DFT results

low-density amorphous structure of InGaZnO4 at 5.53 grams per cubic centimetre, Zn atom (bonded to 4 O at 1.93 to 2.04 Å), sample 8, generated by quenching, no defect introduced
functional: r2SCAN with semicore states
remark: such values missed their lab check; a learned potential made the glass
zinc-67 quadrupolar coupling C_Q: 18.4 MHz

amorphous Ga-Zn oxide (Ga:Zn = 1:5), Zn atom (bonded to 3 O; to 4 O without the defect; 2.54 Å from the defect) at an O vacancy (charge +2; the missing O was bonded to 4 Zn; nearest metals Zn at 2.4 Å, Zn at 2.5 Å, Zn at 2.5 Å, Zn at 2.7 Å and Zn at 3.6 Å)
functional: HSE06 on r2SCAN geometries
remark: such values missed their lab check; a learned potential made the glass
zinc-67 quadrupolar coupling C_Q: 57.1 MHz

amorphous In-Ga-Zn oxide (In:Ga:Zn = 4:2:3), Zn atom (bonded to 4 O at 1.91 to 2.12 Å), defect-free, quenched sample 5
functional: r2SCAN
remark: such values missed their lab check; a learned potential made the glass
zinc-67 quadrupolar coupling C_Q: 27.9 MHz
η (EFG): 0.62

amorphous In-Ga-Zn-O (In:Ga:Zn = 1:1:4), Zn atom (bonded to 5 O at 2.02 to 2.33 Å), sample 1, generated by quenching, no defect introduced
functional: LAK on r2SCAN geometries
remark: such values missed their lab check; a learned potential made the glass
zinc-67 quadrupolar coupling C_Q: 8.5 MHz

amorphous In-Ga-Zn-O (In:Ga:Zn = 2:1:1), Zn atom (bonded to 4 O; 3.11 Å from the defect) at an O vacancy holding one H (charge -1; as H on metal; the missing O was bonded to 1 In and 2 Ga; nearest metals Ga at 1.9 Å, In at 2.0 Å, Ga at 2.7 Å, Zn at 3.1 Å and Zn at 3.3 Å)
functional: HSE06 on r2SCAN geometries
remark: such values missed their lab check; a learned potential made the glass; it may ionize in a larger cell; metals trap two of the electrons, and in HSE06 such forms are almost never as stable as charge +1
zinc-67 quadrupolar coupling C_Q: 28.9 MHz

amorphous In-Ga-Zn-O (In:Ga:Zn = 1:2:1), Zn atom (bonded to 4 O; 2.58 Å from the defect) at interstitial H (charge -1; as a hydroxyl; nearest metals Zn at 2.4 Å, Ga at 2.5 Å, Zn at 2.6 Å, Ga at 2.7 Å and Zn at 2.7 Å)
functional: LAK on r2SCAN geometries
remark: such values missed their lab check; a learned potential made the glass; it may ionize in a larger cell; metals trap two of the electrons, and in HSE06 such forms are almost never as stable as charge +1; the sign means little, as η is near 1
zinc-67 quadrupolar coupling C_Q: -22.3 MHz

amorphous In-Ga-Zn oxide (In:Ga:Zn = 1:1:2), Zn atom (neighbours O at 2.02, 2.04, 2.04 and 2.13 Å; H at 1.67 Å; nearest metal Zn at 2.82 Å; 1.66 Å from the defect) at interstitial H (charge -1; as H on metal; nearest metals Zn at 1.7 Å, In at 1.9 Å, Zn at 2.3 Å, Zn at 2.9 Å and Ga at 3.1 Å)
functional: HSE06 on r2SCAN geometries
remark: such values missed their lab check; a learned potential made the glass; usually not the lowest form at this charge; includes a lasting rearrangement of the glass
zinc-67 quadrupolar coupling C_Q: 27.8 MHz
η (EFG): 0.15

amorphous In-Ga-Zn-O (In:Ga:Zn = 3:1:2), Zn atom (bonded to 4 O; 3.59 Å from the defect) at an O vacancy holding one H (charge -1; as H on metal; the missing O was bonded to 3 In; nearest metals In at 1.5 Å, In at 2.2 Å, Ga at 2.5 Å, In at 2.7 Å and In at 3.5 Å)
functional: LAK on r2SCAN geometries
remark: such values missed their lab check; a learned potential made the glass; it may ionize in a larger cell; metals trap two of the electrons, and in HSE06 such forms are almost never as stable as charge +1; includes a lasting rearrangement of the glass
zinc-67 quadrupolar coupling C_Q: 15.3 MHz